Relaxed structures from a DFT study of interstitial Ni at the Ga core of the Frank partial of vacancy type in GaAs (F-43m)

They can include metastable forms and reference structures, such as a clean host or a free molecule. Learned potentials proposed many of the starting structures, and made any amorphous part.

The defect in the dipole's cell (As308Ga308Ni, charge +1, net moment 1 μB), relaxed in r2SCAN:
617
Lattice="21.3215 -21.2769 -1.8854 20.0624 21.2769 1.9412 0 0 16.0337" pbc="T T T"
Ga 26.276 -11.064 0.034
As 26.267 -8.608 0.039
Ga 28.514 -7.665 0.028
As 33.05 -7.432 0.024
Ga 7.862 -6.64 0.046
Ga 35.266 -6.248 0.048
As 28.465 -5.258 0.034
Ga 23.993 -4.548 0.046
As 7.913 -4.171 0.035
As 35.278 -3.719 0.049
Ga 10.277 -3.617 -0.029
Ga 3.353 -2.958 0.034
As 24.102 -2.115 0.043
As 3.498 -0.474 0.046
As 19.108 -18.34 0.095
Ga 21.495 -17.581 0.097
As 21.579 -15.12 0.076
Ga 23.935 -14.348 0.063
Ga 16.947 -14.095 0.081
As 23.958 -11.886 0.053
As 16.997 -11.632 0.074
Ga 19.342 -10.948 0.068
Ga 12.426 -10.399 0.08
As 19.371 -8.499 0.066
As 12.442 -7.945 0.092
Ga 21.691 -7.759 0.057
Ga 14.81 -7.387 0.062
As 21.697 -5.313 0.057
As 14.845 -4.956 0.064
Ga 17.189 -4.325 0.07
Ga 30.526 -3.984 0.072
Ga 37.645 -2.842 0.058
As 17.248 -1.907 0.092
Ga 19.562 -1.17 0.071
Ga 26.37 -1.248 0.054
Ga 12.704 -0.594 0.098
As 37.72 -0.348 0.053
Ga 29.602 -1.665 0.186
Ga 14.956 2.121 0.22
As 12.602 1.738 0.875
Ga 9.469 7.558 1.788
As 7.357 6.176 1.941
As 14.088 7.66 1.926
As 9.528 10.02 1.878
Ga 11.671 11.339 1.908
Ga 27.457 -14.302 2.039
As 27.468 -11.8 2.044
Ga 29.681 -10.646 2.021
As 29.756 -8.18 2.041
Ga 25.138 -7.778 2.046
Ga 31.876 -6.794 2.044
As 25.136 -5.324 2.046
Ga 27.394 -4.41 2.041
As 4.503 -3.837 2.036
Ga 6.893 -3.168 2.037
Ga 34.072 -2.896 2.046
As 27.763 -1.979 2.021
Ga 22.993 -1.248 2.048
As 7.173 -0.655 2.026
As 34.083 -0.282 2.049
Ga 4.814 0.314 2.024
As 22.993 1.178 2.047
Ga 25.298 1.955 2.027
As 4.969 2.815 2.014
As 32.167 3.5 2.033
Ga 7.376 3.599 2.021
Ga 34.551 4.047 2.031
As 25.303 4.36 2.024
As 18.537 4.526 2.046
Ga 27.648 4.926 2.02
Ga 20.825 5.304 2.028
As 34.653 6.529 2.017
As 27.725 7.358 2.006
As 20.843 7.743 1.995
Ga 30.101 7.868 2.01
Ga 23.158 8.479 1.998
Ga 16.334 8.587 1.965
As 30.121 10.324 2.002
As 23.185 10.922 1.984
As 16.302 11.031 1.952
Ga 25.524 11.603 1.99
Ga 18.609 11.867 1.966
As 25.56 14.051 1.98
As 18.632 14.324 1.957
Ga 20.975 15.104 1.969
As 21.043 17.564 1.962
As 22.681 -18.409 2.106
Ga 17.944 -17.484 2.099
As 25.115 -15.153 2.07
As 18.062 -15.007 2.084
Ga 20.423 -14.277 2.081
As 20.474 -11.814 2.071
As 13.545 -11.329 2.074
Ga 22.809 -11.05 2.06
Ga 15.896 -10.711 2.077
As 22.831 -8.591 2.058
As 15.918 -8.262 2.078
As 8.956 -7.564 2.058
Ga 18.264 -7.62 2.071
Ga 11.305 -6.96 2.067
As 18.29 -5.183 2.075
As 11.323 -4.477 2.073
Ga 20.601 -4.453 2.064
As 31.894 -4.256 2.05
Ga 13.731 -4.112 2.069
As 20.689 -2.017 2.067
As 13.71 -1.717 2.078
Ga 16.087 -1.072 2.085
Ga 38.959 0.459 2.056
Ga 31.905 1.027 2.057
As 16.258 1.32 2.096
Ga 18.524 2.097 2.065
Ga 13.992 5.265 2.129
As 11.57 4.743 2.54
As 12.747 1.499 3.39
As 10.847 6.881 3.665
Ga 12.889 8.285 3.905
As 12.881 10.723 3.92
As 15.137 14.258 3.941
Ga 26.27 -11.05 4.048
As 12.445 -7.932 4.048
Ga 28.507 -7.598 4.034
As 33.07 -7.461 4.043
As 28.498 -5.196 4.043
Ga 3.353 -2.962 4.032
As 24.12 -2.114 4.048
As 3.503 -0.478 4.004
Ga 1.167 0.396 3.999
As 30.544 0.508 4.046
Ga 35.376 0.53 4.047
As 26.411 1.164 4.043
Ga 15.042 2.116 4.031
As 8.555 2.609 4.049
As 35.624 3.058 4.038
Ga 3.75 3.646 4
As 28.741 4.126 4.046
As 21.915 4.453 4.04
Ga 31.126 4.497 4.046
Ga 24.221 5.193 4.045
Ga 17.43 5.35 4.048
As 31.211 6.95 4.022
Ga 33.575 7.491 4.024
As 24.271 7.622 4.004
As 17.435 7.784 3.989
Ga 26.61 8.276 3.989
Ga 19.733 8.587 4
As 26.639 10.71 3.989
As 19.744 11.036 3.978
Ga 29.013 11.254 4.002
Ga 15.124 11.778 3.952
Ga 22.072 11.796 3.986
As 22.116 14.253 3.976
Ga 24.471 14.967 3.986
Ga 17.462 15.133 3.957
As 17.5 17.602 3.952
Ga 19.873 18.4 3.961
As 19.972 20.876 3.953
As 19.112 -18.34 4.105
Ga 21.498 -17.583 4.11
As 21.58 -15.12 4.088
Ga 23.936 -14.346 4.078
Ga 16.945 -14.1 4.086
As 23.957 -11.881 4.066
As 16.999 -11.636 4.078
Ga 19.344 -10.948 4.076
Ga 12.434 -10.385 4.063
As 26.276 -8.588 4.05
As 19.375 -8.498 4.073
Ga 21.697 -7.756 4.064
Ga 14.809 -7.365 4.088
Ga 7.855 -6.636 4.062
Ga 35.271 -6.255 4.058
As 21.707 -5.31 4.064
As 14.836 -4.929 4.097
Ga 24.007 -4.548 4.054
Ga 17.185 -4.32 4.08
As 7.898 -4.164 4.066
Ga 30.545 -3.883 4.052
As 35.275 -3.726 4.05
Ga 37.639 -2.843 4.065
As 17.25 -1.902 4.072
Ga 29.559 -1.689 4.068
Ga 19.563 -1.162 4.062
Ga 26.376 -1.209 4.065
Ga 12.709 -0.786 4.138
As 37.717 -0.349 4.058
As 19.565 1.267 4.095
Ga 21.863 2.02 4.052
As 15.169 4.51 4.09
Ga 10.266 -3.641 4.179
Ga 8.248 0.108 4.151
Ga 11.028 3.089 4.255
As 10.353 -1.223 4.819
Ga 28.624 1.84 4.804
Ga 9.557 7.315 5.791
As 9.597 9.866 5.837
As 7.347 6.139 5.904
As 13.988 7.534 5.94
Ga 11.676 11.31 5.925
As 27.485 -11.812 6.039
Ga 29.711 -10.68 5.959
As 29.772 -8.198 6.007
Ga 31.884 -6.786 6.04
Ga 27.402 -4.391 6.048
As 31.895 -4.269 6.048
As 4.467 -3.852 6.045
As 27.752 -1.96 6.049
Ga 4.667 0.335 6.034
Ga 31.946 0.892 6.044
Ga 25.228 1.917 6.042
As 4.953 2.817 6.003
As 32.159 3.426 6.034
Ga 7.376 3.592 6.022
Ga 34.533 4.034 6.038
As 25.346 4.344 6.032
Ga 27.673 5.069 6.028
Ga 20.808 5.294 6.045
As 34.65 6.519 6.03
As 27.71 7.464 6.015
As 20.855 7.736 6.001
Ga 30.104 7.895 6.019
Ga 16.245 8.521 5.982
Ga 23.167 8.481 6.006
As 30.129 10.345 6.011
As 23.185 10.922 5.993
As 16.275 10.986 5.963
Ga 25.53 11.584 6
Ga 18.587 11.845 5.977
As 25.559 14.037 5.994
As 18.62 14.308 5.965
Ga 20.965 15.095 5.975
As 21.04 17.558 5.966
As 22.693 -18.407 6.118
Ga 17.942 -17.482 6.104
As 25.135 -15.152 6.078
As 18.06 -15.004 6.093
Ga 20.42 -14.275 6.089
Ga 27.492 -14.32 6.05
As 20.474 -11.812 6.08
As 13.535 -11.307 6.08
Ga 22.807 -11.045 6.07
Ga 15.895 -10.723 6.082
As 22.834 -8.586 6.067
As 15.921 -8.28 6.079
Ga 25.141 -7.77 6.054
As 8.969 -7.571 6.065
Ga 18.263 -7.623 6.077
Ga 11.354 -7.089 6.08
As 25.146 -5.318 6.056
As 18.288 -5.189 6.08
As 11.408 -4.662 6.087
Ga 20.6 -4.457 6.068
Ga 13.743 -4.008 6.104
Ga 6.834 -3.169 6.067
Ga 34.074 -2.933 6.058
As 20.674 -2.023 6.07
As 13.857 -1.564 6.146
Ga 22.988 -1.256 6.058
Ga 16.205 -1.028 6.091
As 6.924 -0.64 6.087
As 34.133 -0.322 6.052
Ga 38.97 0.457 6.063
As 22.951 1.169 6.054
As 16.057 1.374 6.137
Ga 18.389 2.114 6.083
As 18.507 4.54 6.073
Ga 13.895 5.082 6.075
As 12.109 3.436 6.387
As 10.383 -1.188 7.346
Ga 28.624 1.842 7.275
As 10.707 6.857 7.846
Ga 12.824 8.206 7.939
As 12.867 10.672 7.937
Ga 26.283 -11.051 8.047
Ga 28.532 -7.631 8.023
As 28.512 -5.219 8.038
Ga 30.546 -3.886 8.044
Ga 10.277 -3.617 7.988
Ga 29.56 -1.691 8.017
Ga 26.374 -1.204 8.028
Ga 8.333 0.203 7.967
Ga 1.165 0.398 8.038
As 30.543 0.508 8.039
As 26.412 1.169 8.042
As 8.587 2.816 8.049
As 35.624 3.055 8.04
Ga 3.771 3.648 8.008
As 28.74 4.133 8.016
As 21.923 4.451 8.043
Ga 31.127 4.499 8.018
Ga 24.226 5.192 8.019
As 31.211 6.952 8.02
Ga 33.572 7.506 8.026
As 24.268 7.621 8.017
As 17.442 7.785 7.984
Ga 26.608 8.273 8.038
Ga 19.738 8.585 7.995
As 26.636 10.706 8.016
As 19.743 11.033 7.983
Ga 29.007 11.251 8.014
Ga 15.105 11.763 7.959
Ga 22.069 11.791 7.994
As 22.105 14.246 7.984
As 15.134 14.251 7.954
Ga 24.456 14.956 7.991
Ga 17.459 15.13 7.967
As 17.5 17.602 7.959
Ga 19.878 18.403 7.968
As 19.999 20.88 7.96
As 19.109 -18.338 8.11
Ga 21.496 -17.579 8.113
As 21.582 -15.117 8.092
Ga 23.939 -14.342 8.079
Ga 16.948 -14.094 8.096
As 23.964 -11.879 8.069
As 16.999 -11.63 8.09
Ga 19.344 -10.946 8.084
Ga 12.426 -10.399 8.098
As 26.285 -8.591 8.051
As 19.374 -8.496 8.081
As 12.442 -7.945 8.109
Ga 21.694 -7.754 8.07
Ga 14.81 -7.387 8.079
As 33.064 -7.449 8.052
Ga 7.862 -6.64 8.064
Ga 35.27 -6.254 8.073
As 21.704 -5.308 8.071
As 14.845 -4.955 8.08
Ga 24.003 -4.546 8.058
Ga 17.189 -4.324 8.086
As 7.913 -4.171 8.052
As 35.275 -3.725 8.072
Ga 3.352 -2.958 8.05
Ga 37.64 -2.845 8.076
As 24.119 -2.111 8.066
As 17.249 -1.906 8.107
Ga 19.563 -1.169 8.085
Ga 12.703 -0.594 8.115
As 3.498 -0.474 8.062
As 37.719 -0.35 8.067
Ga 35.377 0.528 8.058
As 19.571 1.261 8.056
Ga 21.867 2.018 8.059
As 15.109 4.528 8.12
Ga 17.385 5.354 8.082
Ga 14.956 2.123 8.236
Ga 10.731 4.348 8.167
As 12.603 1.737 8.891
Ga 9.47 7.558 9.803
As 14.086 7.663 9.945
As 9.531 10.018 9.892
Ga 11.676 11.332 9.933
Ga 29.682 -10.647 10.031
As 29.757 -8.18 10.043
Ga 27.394 -4.411 10.032
As 31.895 -4.256 10.05
As 7.173 -0.655 10.043
Ga 4.814 0.314 10.041
Ga 31.905 1.027 10.027
As 4.969 2.815 10.03
As 32.167 3.5 10.034
Ga 7.376 3.599 10.037
Ga 34.552 4.047 10.039
As 25.303 4.36 10.044
Ga 27.648 4.926 10.043
Ga 20.825 5.305 10.046
As 7.358 6.176 9.957
As 34.654 6.53 10.032
As 27.724 7.359 10.027
As 20.843 7.744 10.012
Ga 30.101 7.868 10.029
Ga 23.157 8.479 10.017
Ga 16.332 8.589 9.983
As 30.121 10.324 10.02
As 23.184 10.922 10.002
As 16.3 11.032 9.97
Ga 25.524 11.603 10.01
Ga 18.608 11.868 9.984
As 25.559 14.051 9.998
As 18.63 14.324 9.976
Ga 20.973 15.104 9.986
As 21.042 17.563 9.978
As 22.681 -18.408 10.122
Ga 17.944 -17.483 10.113
As 25.115 -15.153 10.086
As 18.062 -15.006 10.1
Ga 20.423 -14.277 10.097
Ga 27.457 -14.303 10.053
As 20.474 -11.814 10.087
As 27.468 -11.801 10.057
As 13.543 -11.333 10.091
Ga 22.809 -11.05 10.075
Ga 15.894 -10.714 10.093
As 22.83 -8.591 10.071
As 15.917 -8.264 10.094
Ga 25.138 -7.779 10.054
As 8.955 -7.566 10.075
Ga 18.263 -7.621 10.086
Ga 11.305 -6.961 10.084
Ga 31.877 -6.794 10.057
As 25.136 -5.325 10.059
As 18.289 -5.184 10.09
As 11.322 -4.478 10.09
Ga 20.601 -4.453 10.078
Ga 13.731 -4.112 10.086
As 4.503 -3.837 10.052
Ga 6.893 -3.168 10.054
Ga 34.072 -2.896 10.071
As 20.689 -2.017 10.079
As 27.763 -1.98 10.062
As 13.71 -1.717 10.095
Ga 22.993 -1.248 10.069
Ga 16.087 -1.072 10.1
As 34.083 -0.282 10.056
Ga 38.96 0.46 10.07
As 22.992 1.178 10.065
As 16.258 1.32 10.111
Ga 25.298 1.955 10.06
Ga 18.524 2.097 10.081
As 18.536 4.527 10.063
Ga 13.992 5.268 10.147
As 11.57 4.743 10.559
As 12.746 1.499 11.406
As 10.846 6.881 11.682
Ga 29.602 -1.666 11.902
Ga 12.889 8.284 11.929
As 12.882 10.722 11.947
Ga 28.488 -7.633 12.028
As 28.451 -5.236 12.047
Ga 30.524 -3.983 12.023
Ga 3.353 -2.961 12.048
Ga 26.372 -1.254 12.037
As 3.503 -0.478 12.02
Ga 1.166 0.396 12.015
As 30.574 0.517 12.032
Ga 35.38 0.538 12.049
Ga 15.042 2.115 12.047
As 35.622 3.062 12.05
Ga 3.75 3.646 12.015
As 31.209 6.938 12.038
Ga 33.572 7.485 12.04
As 24.271 7.62 12.022
As 17.435 7.784 12.006
Ga 26.61 8.273 12.01
Ga 19.732 8.587 12.017
As 26.639 10.707 12.008
As 19.744 11.036 11.995
Ga 29.012 11.252 12.02
Ga 15.124 11.778 11.974
Ga 22.072 11.796 12.003
As 15.137 14.258 11.968
As 22.116 14.253 11.992
Ga 24.47 14.967 12.003
Ga 17.461 15.133 11.978
As 17.5 17.602 11.968
Ga 19.872 18.401 11.978
As 19.973 20.877 11.968
As 19.109 -18.339 12.122
Ga 21.496 -17.585 12.127
As 21.577 -15.123 12.104
Ga 23.932 -14.352 12.093
Ga 16.942 -14.105 12.102
As 23.95 -11.889 12.082
As 16.995 -11.64 12.095
Ga 26.263 -11.064 12.061
Ga 19.341 -10.952 12.091
Ga 12.432 -10.389 12.08
As 26.257 -8.606 12.062
As 19.371 -8.502 12.088
As 12.444 -7.935 12.065
Ga 21.692 -7.761 12.078
Ga 14.808 -7.368 12.104
As 33.057 -7.446 12.07
Ga 7.855 -6.636 12.079
Ga 35.268 -6.25 12.083
As 21.699 -5.316 12.078
As 14.835 -4.931 12.113
Ga 23.996 -4.55 12.065
Ga 17.185 -4.322 12.096
As 7.898 -4.164 12.083
As 35.278 -3.72 12.073
Ga 37.644 -2.841 12.083
As 24.103 -2.117 12.07
As 17.248 -1.903 12.086
Ga 19.561 -1.164 12.076
As 37.718 -0.346 12.072
As 26.403 1.129 12.064
As 19.563 1.266 12.111
Ga 21.861 2.019 12.07
As 8.555 2.609 12.066
As 28.74 4.101 12.062
As 15.169 4.509 12.107
As 21.915 4.453 12.057
Ga 31.124 4.481 12.058
Ga 24.221 5.19 12.065
Ga 17.43 5.35 12.065
Ga 10.266 -3.641 12.196
Ga 12.71 -0.786 12.154
Ga 8.248 0.108 12.168
Ga 11.027 3.088 12.272
As 10.354 -1.223 12.835
Ga 28.618 1.807 12.818
Ga 9.557 7.313 13.807
As 7.345 6.138 13.92
As 9.595 9.867 13.852
Ga 11.672 11.315 13.949
Ga 29.704 -10.699 13.976
As 29.73 -8.216 14.024
As 4.952 2.817 14.02
Ga 7.376 3.591 14.038
As 25.346 4.331 14.048
Ga 27.675 5.05 14.045
As 34.645 6.513 14.046
As 27.711 7.448 14.032
As 13.99 7.53 13.959
As 20.855 7.735 14.018
Ga 30.104 7.885 14.035
Ga 16.246 8.519 14
Ga 23.167 8.481 14.023
As 30.128 10.337 14.027
As 23.185 10.922 14.009
As 16.277 10.984 13.982
Ga 25.53 11.584 14.017
Ga 18.588 11.845 13.995
As 25.559 14.037 14.01
As 18.622 14.308 13.984
Ga 20.967 15.096 13.992
As 21.041 17.558 13.982
As 22.691 -18.408 14.135
Ga 17.941 -17.483 14.123
As 25.131 -15.156 14.095
As 18.057 -15.007 14.11
Ga 20.416 -14.28 14.106
Ga 27.488 -14.326 14.067
As 20.466 -11.819 14.097
As 27.476 -11.82 14.055
As 13.532 -11.313 14.097
Ga 22.799 -11.058 14.087
Ga 15.893 -10.727 14.099
As 22.818 -8.602 14.084
As 15.919 -8.283 14.096
Ga 25.123 -7.797 14.071
As 8.969 -7.573 14.081
Ga 18.261 -7.627 14.094
Ga 11.354 -7.09 14.097
Ga 31.821 -6.819 14.056
As 25.107 -5.353 14.073
As 18.285 -5.192 14.096
As 11.408 -4.663 14.103
Ga 20.597 -4.461 14.085
Ga 27.359 -4.447 14.065
As 31.889 -4.213 14.065
Ga 13.743 -4.009 14.121
As 4.467 -3.851 14.062
Ga 6.834 -3.169 14.084
Ga 34.103 -2.88 14.075
Ni 29.869 -2.711 14.062
As 20.664 -2.027 14.087
As 27.626 -2.02 14.064
Ga 22.974 -1.26 14.074
Ga 16.206 -1.03 14.107
As 6.924 -0.639 14.104
As 34.153 -0.303 14.069
Ga 4.666 0.335 14.05
Ga 38.968 0.459 14.079
Ga 31.949 0.864 14.061
As 22.947 1.165 14.07
Ga 25.228 1.901 14.059
Ga 18.389 2.112 14.1
As 32.154 3.408 14.05
Ga 34.527 4.026 14.055
As 18.507 4.538 14.09
Ga 13.896 5.079 14.093
Ga 20.807 5.293 14.062
As 13.857 -1.565 14.162
As 16.057 1.373 14.154
As 12.109 3.433 14.403
Ga 28.618 1.81 15.295
As 10.383 -1.187 15.362
As 10.705 6.857 15.863
Ga 8.334 0.203 15.984
Ga 3.769 3.646 16.025
As 28.739 4.108 16.033
Ga 31.125 4.482 16.039
Ga 24.227 5.189 16.032
As 31.209 6.939 16.038
Ga 33.568 7.499 16.044
As 24.269 7.618 16.031
As 17.444 7.783 16.001
Ga 12.824 8.203 15.956
Ga 19.739 8.584 16.012
As 12.868 10.671 15.954
As 26.636 10.703 16.031
As 19.745 11.032 16
Ga 29.007 11.249 16.03
Ga 15.106 11.762 15.976
Ga 22.071 11.792 16.01
As 22.107 14.246 16
As 15.136 14.251 15.971
Ga 24.457 14.957 16.007
Ga 17.462 15.132 15.983
As 17.504 17.603 15.975
Ga 19.88 18.404 15.985
As 19.997 20.881 15.976
Ga 1.164 0.397 16.055
As 30.572 0.519 16.087
Ga 35.381 0.536 16.09
As 26.404 1.134 16.055
As 19.569 1.26 16.073
Ga 21.866 2.017 16.075
As 8.586 2.816 16.066
As 35.621 3.059 16.061
As 15.11 4.525 16.136
As 21.923 4.45 16.059
Ga 17.386 5.352 16.099
Ga 26.608 8.27 16.051
Ga 10.73 4.346 16.183
